DFT results

HSE06+D3(BJ) run on C3H6N8 (space group #2), 1 GPa (remark: doubtful) finished: reciprocal of the direction-averaged inverse hole effective mass = 2.618 m0
AM05 run on K2CdSnI6 (space group R3) finished: reciprocal of the direction-averaged inverse hole effective mass = 0.818 m0, arithmetic mean of the Voigt and Reuss shear moduli = 4.22 GPa, Young's modulus (Voigt–Reuss–Hill average) = 11.69 GPa, second-order elastic constant C11 = 26.59 GPa, second-order elastic constant C12 = 16.61 GPa
DFT (LDA) run on Ne (space group Im-3m), +3% biaxial strain in the (001) plane (remark: doubtful) finished: reciprocal of the direction-averaged inverse hole effective mass = 3.806 m0
DFT (r2SCAN) run on Al2Se3S2 (space group #8) finished: reciprocal of the direction-averaged inverse hole effective mass = 2.423 m0
r²SCAN+D3(BJ) run on CH7N7O4 (space group #7), ε_biax = -2% in the (001) plane (remark: doubtful) finished: reciprocal of the direction-averaged inverse hole effective mass = 4.158 m0
DFT (LDA) run on CdHgZnS3 (space group #156) finished: reciprocal of the direction-averaged inverse hole effective mass = 0.203 m0, arithmetic mean of the Voigt and Reuss shear moduli = 15.77 GPa, Young's modulus (Voigt–Reuss–Hill average) = 44.38 GPa, second-order elastic constant C11 = 103.2 GPa, second-order elastic constant C12 = 66.66 GPa
DFT (r2SCAN) run on YScGaN3 (space group #44), 10 GPa finished: reciprocal of the direction-averaged inverse hole effective mass = 0.494 m0
DFT (LDA) run on monoclinic Ag2CO3, +2% [001] uniaxial strain, lateral dimensions fixed (remark: doubtful) finished: reciprocal of the direction-averaged inverse hole effective mass = 1.316 m0
TASK run on CrSCl (space group #59) finished: reciprocal of the direction-averaged inverse hole effective mass = 0.525 m0, largest local spin magnetic moment μ_spin = 3.030 μ_B
rev-vdW-DF2 run on SnSbSe (space group #52), in the SnAsSe lattice (remark: doubtful) finished: reciprocal of the direction-averaged inverse hole effective mass = 0.241 m0
PBEsol+D3(BJ) run on C6H4S4 (space group #14), 4.5 GPa finished: reciprocal of the direction-averaged inverse hole effective mass = 1.471 m0
DFT (r2SCAN) run on ordered Na0.5K0.5InO (space group #8) finished: reciprocal of the direction-averaged inverse hole effective mass = 0.800 m0